NaGaTe2 (space group P-4m2) (+1% biaxial strain in the (001) plane) was studied in PET-OMat-S (machine-learned potential), where its atomic volume equals 35.9 Å³ per atom.
Pd7Ge2Si2 (space group P3m1, #156) was studied in PBEsol, where its E_f equals -0.46 eV per atom.
Within HSE06, Lu2CrAlO6 (space group P4/mmm, #123) (remark: not the ground state) is found to have a calculated band gap Eg of 3.04 eV.
Ta2CdBr6 (space group C2/m, #12) was studied in SOGGA (remark: doubtful: it includes the strain energy of another functional's geometry), where its E_f equals -0.78 eV per atom.
Within TM, Ta5Mn3 (space group P4/mmm, #123) (+2.25% [001] uniaxial strain, lateral dimensions fixed) is found to have a D(E) averaged from about 0.2 eV below to about 0.2 eV above EF of 0.345 states/eV per atom.
Within MACE-MPA-0 (machine-learned potential), BaAl4O7 (space group C2/c, #15) is found to have an E_f of -3.20 eV per atom.
Within r²SCAN+rVV10, W2Pb2S5Se3 (space group P3m1) (at 1 GPa) is found to have a calculated band gap Eg of 0.00 eV.
Within TM, TiWCo4Ag2 (space group P-4m2, #115) is found to have a D(E) averaged from about 0.2 eV below to about 0.2 eV above EF of 0.458 states/eV per atom.
Within MS1, IrPO2F6 (space group Cmmm) is found to have a calculated band gap Eg of 0.55 eV.
Ru2NiCuAl2 (space group P4mm, #99) (external pressure of 20 GPa) was studied in PET-OMAD-S (machine-learned potential), where its atomic volume equals 11.5 Å³ per atom.
Within r2SCAN, LiBa2AuAs2 (space group P-6m2, #187) (remark: without LO-TO splitting) is found to have a highest phonon wavenumber at q = 0 (without LO–TO splitting) of 337 cm^-1.
Within LDA, Co2PtNi (space group Pmmm, #47) is found to have a min. optical phonon freq. at Γ (imag. as negative) of 126.3 cm^-1.
Within optB86b-vdW, TiTaRu2Ga4 (space group P4mm, #99) is found to have an atomic volume of 15.8 Å³ per atom.
HfTiLiCuSn4 (space group Pmm2) was studied in r2SCAN, where its mass density equals 8.235 g/cm^3, its average nearest-neighbour interatomic distance equals 2.786 Å, its unit cell dimension a equals 4.103 Å, its unit cell dimension b equals 4.122 Å, its lattice constant c equals 9.199 Å and its average Ti-site bond length (12 nearest neighbors) equals 3.029 Å.
IrPtNi3Al5 (space group P4mm) was studied in rSCAN (remark: doubtful: it includes the strain energy of another functional's geometry), where its E_f equals -0.81 eV per atom.
Pt3Au8 (space group C2/m, #12) was studied in EAM (force field), where its min. optical phonon freq. at Γ (imag. as negative) equals 35.41 cm^-1.
Within PBEsol, CdGa3 (space group Cmmm, #65) (-2% uniaxial deformation along [010]) (remark: doubtful: it relaxed to a cell whose proportions differ from the given one's by over 8%) is found to have an atomic volume of 18.7 Å³ per atom.
Within LDA, TaMoNiAl (space group F-43m) (-0.75% uniaxial strain along [001]) is found to have a D(E) averaged from about 0.2 eV below to about 0.2 eV above EF of 0.523 states/eV per atom and a ⟨vF⟩ of 2.356 10⁵ m/s.
ZrSn2S2Se4 (space group Cm, #8) (external pressure of 4 GPa) was studied in HSE06+D3, where its unit cell dimension a equals 13.38 Å, its unit cell dimension b equals 3.686 Å, its lattice constant c equals 8.509 Å, its mass density equals 5.742 g/cm^3, its average nearest-neighbour interatomic distance equals 2.595 Å and its d_min(S–first shell) equals 2.532 Å.
Within r²SCAN+rVV10, Zr3Ni4Zn2 (space group C2/m, #12) is found to have an E_f of -0.35 eV per atom.
WO3 (tungstia) (space group Pm-3m, #221) (+4.5% [110]/[001] shear strain) was studied in MS0, where its calculated direct band gap equals 1.744 eV. Experiment gives unstrained WO3 (P21/c) a smallest direct gap of 3.5 eV (direct optical gap, photoelectrochemical).
Within PET-OMat-S (machine-learned potential), TlInSn2Bi2 (space group Pm) is found to have an atomic volume of 30.3 Å³ per atom.
Within AM05, W2Si3Ge (space group Amm2) (+2.4% uniaxial strain along [100]) is found to have an atomic volume of 13.9 Å³ per atom.
MnAu2Sn (space group Fm-3m) was studied in AM05, where its D(E) averaged from about 0.2 eV below to about 0.2 eV above EF equals 0.295 states/eV per atom, its ⟨vF⟩ equals 8.398 10⁵ m/s, its spin polarisation near the Fermi level equals -41.76 % and its max. atomic spin moment ms equals 4.157 Bohr magnetons.